Calculated properties

formula	space group	case	functional	remark	result
CoTi2Se4	C2/m	(110) surface, 10.0 Å film	PBEsol+DMFT	-	largest lasting magnetic moment of any d shell in the paramagnetic regime 1.173 μB; max. d-shell μ_inst 1.646 μB; m*/m_band 3.041
VAu7Cu8	Fmmm	small pair separation	PBEsol+DMFT	-	largest lasting magnetic moment of any d shell in the paramagnetic regime 0.700 μB; max. d-shell μ_inst 2.055 μB
CoNi(001) surface	C2/m	film thickness 15.1 Å	PBEsol+DMFT	-	largest lasting magnetic moment of any d shell in the paramagnetic regime 1.375 μB; max. d-shell μ_inst 1.790 μB; m*/m_band 2.724
Ta4CoP	I422	-	PBEsol+DMFT	-	largest lasting magnetic moment of any d shell in the paramagnetic regime 0.113 μB; max. d-shell μ_inst 1.460 μB
Mn4C	Pm-3m	neutral vacant Mn site (12-fold site), periodic cell with 40 atoms	PBEsol+DMFT	-	largest lasting magnetic moment of any d shell in the paramagnetic regime 3.797 μB; max. d-shell μ_inst 3.917 μB
orthorhombic palladium monosilicide	-	-	PBEsol+DMFT	-	largest lasting magnetic moment of any d shell in the paramagnetic regime 0.000 μB; max. d-shell μ_inst 0.778 μB
NbV2C2	R-3m	neutral vacant vanadium site, periodic cell with 35 atoms	PBEsol+DMFT	-	largest lasting magnetic moment of any d shell in the paramagnetic regime 0.219 μB; max. d-shell μ_inst 1.790 μB
Ba2ZrRuO6	I4/mmm	-	PBEsol+DMFT	-	largest lasting magnetic moment of any d shell in the paramagnetic regime 1.687 μB; max. d-shell μ_inst 2.049 μB
Ti5Co7(10-10) surface	P-3m1	film thickness 4.1 Å	PBEsol+DMFT	-	largest lasting magnetic moment of any d shell in the paramagnetic regime 0.366 μB; max. d-shell μ_inst 1.661 μB; m*/m_band 1.498
Pt2Cu	-	slab cut parallel to the (0001) plane, ≈13 Å thick, Pt → Ni substitution at the outermost Pt sites	PBEsol+DMFT	-	largest lasting magnetic moment of any d shell in the paramagnetic regime 0.862 μB; max. d-shell μ_inst 1.043 μB; m*/m_band 7.433
half-Heusler TiPtGe	F-43m	-	PBEsol+DMFT	-	largest lasting magnetic moment of any d shell in the paramagnetic regime 0.062 μB; max. d-shell μ_inst 1.574 μB
rock-salt cadmium(II) sulfide	Fm-3m	Cr-on-Cd substitution, on 1 of 27 sublattice sites	PBEsol+DMFT	-	largest lasting magnetic moment of any d shell in the paramagnetic regime 3.722 μB; max. d-shell μ_inst 3.852 μB
TaMnCo2	Fm-3m	Mo-on-Mn substitution, on 1 of 8 sublattice sites	PBEsol+DMFT	-	largest lasting magnetic moment of any d shell in the paramagnetic regime 3.574 μB; max. d-shell μ_inst 3.730 μB
Co3IrAl4	Pmmm	-	PBEsol+DMFT	-	largest lasting magnetic moment of any d shell in the paramagnetic regime 0.200 μB; max. d-shell μ_inst 1.331 μB; m*/m_band 1.409
γ-titanium monoaluminide	-	As-on-Al substitution, 12.5% As substitution	PBEsol+DMFT	-	largest lasting magnetic moment of any d shell in the paramagnetic regime 0.209 μB; max. d-shell μ_inst 1.648 μB
LiTaCoAl	F-43m	-	PBEsol+DMFT	-	largest lasting magnetic moment of any d shell in the paramagnetic regime 0.050 μB; max. d-shell μ_inst 1.413 μB
CsCaMnCl6	C2	I-on-Cl substitution (site 1 of 3), on 1 of 18 sublattice sites	PBEsol+DMFT	-	largest lasting magnetic moment of any d shell in the paramagnetic regime 4.197 μB; max. d-shell μ_inst 4.282 μB
Cu3Au-type MnPt3	-	Si-on-Mn substitution, on 1 of 8 sublattice sites	PBEsol+DMFT	-	largest lasting magnetic moment of any d shell in the paramagnetic regime 3.976 μB; max. d-shell μ_inst 4.079 μB
Ta4NiP	P4/mcc	-	PBEsol+DMFT	-	largest lasting magnetic moment of any d shell in the paramagnetic regime 0.059 μB; max. d-shell μ_inst 1.091 μB; m*/m_band 1.041
TiAl3-type Pd3In	I4/mmm	-	PBEsol+DMFT	-	largest lasting magnetic moment of any d shell in the paramagnetic regime 0.015 μB; max. d-shell μ_inst 0.683 μB
Mn4Co3CuZn8	Fmmm	-	PBEsol+DMFT	-	largest lasting magnetic moment of any d shell in the paramagnetic regime 3.117 μB; max. d-shell μ_inst 3.324 μB
Ca2RuAg3O6	C2/m	Cd-on-Ag substitution (3-fold site), on 1 of 9 sublattice sites	PBEsol+DMFT	not the ground state	largest lasting magnetic moment of any d shell in the paramagnetic regime 2.443 μB; max. d-shell μ_inst 2.740 μB
ScNiAlO4	Imma	neutral O vacancy (2-fold site), 28-atom cell	PBEsol+DMFT	not the ground state	largest lasting magnetic moment of any d shell in the paramagnetic regime 1.877 μB; max. d-shell μ_inst 1.916 μB
Nb3MnS6	P6322	Cu-on-Mn substitution, on 1 of 4 sublattice sites	PBEsol+DMFT	-	largest lasting magnetic moment of any d shell in the paramagnetic regime 4.274 μB; max. d-shell μ_inst 4.340 μB
MgVO3	Cmcm	-	PBEsol+DMFT	-	largest lasting magnetic moment of any d shell in the paramagnetic regime 1.010 μB; max. d-shell μ_inst 1.584 μB
TaMn4Al3	P4/mmm	Zr-on-Ta substitution, on 1 of 4 sublattice sites	PBEsol+DMFT	-	largest lasting magnetic moment of any d shell in the paramagnetic regime 2.584 μB; max. d-shell μ_inst 2.966 μB
Fe3Al4	I4/mmm	-	PBEsol+DMFT	-	largest lasting magnetic moment of any d shell in the paramagnetic regime 1.109 μB; max. d-shell μ_inst 1.979 μB
Co2PtPdSi2	P4mm	neutral Si vacancy (next to 4 Co, 1 Pd and 4 Pt), 24-atom cell	PBEsol+DMFT	-	largest lasting magnetic moment of any d shell in the paramagnetic regime 0.741 μB; max. d-shell μ_inst 1.520 μB
nickel diselenide (NiSe2)	P-3m1	-	PBEsol+DMFT	-	largest lasting magnetic moment of any d shell in the paramagnetic regime 0.077 μB; max. d-shell μ_inst 1.082 μB; m*/m_band 1.149
Cr2Pt6B	-	slab cut parallel to the (111) plane, around 14 Å in thickness, indices relative to the ordered structure's axes, outermost Cr exchanged for V	PBEsol+DMFT	-	largest lasting magnetic moment of any d shell in the paramagnetic regime 4.169 μB; max. d-shell μ_inst 4.282 μB
Ni2PtF8(100) surface	C2/m	film thickness 9.2 Å	PBEsol+DMFT	not the ground state	largest lasting magnetic moment of any d shell in the paramagnetic regime 1.935 μB; max. d-shell μ_inst 1.952 μB
V3SiC	Cmcm	-	PBEsol+DMFT	-	largest lasting magnetic moment of any d shell in the paramagnetic regime 0.142 μB; max. d-shell μ_inst 1.818 μB